DFT results

At the r2SCAN with spin-orbit coupling level, Al1 Ba1 H1 Pb1 (space group P3m1) shows a valley splitting at the valence band maximum (r2SCAN) of 0.000 meV.